Computed values

Within HSE06, In2Al2NP3 (space group Pmm2) (-1.5% uniaxial strain along [010]) is found to have a d_max from P to its first coordination shell of 2.516 angstrom and a mean lateral strain ε_lat of 0.408 %.
Within HSE06, KAu2PSe4 (space group I222) (at 6 GPa) is found to have a d_max from P to its first coordination shell of 2.203 angstrom and a relative volume variation of -20.62 %.
B4P2AsSb (space group Pmm2) (at 15 GPa) was studied in r2SCAN, where its d_max from P to its first coordination shell equals 1.958 angstrom and its relative volume variation equals -8.456 %.
CdP2 (space group Pna21) (+2.4% biaxial strain in the (001) plane) was studied in HSE06, where its d_max from P to its first coordination shell equals 2.212 angstrom and its (001) out-of-plane strain equals -2.224 %.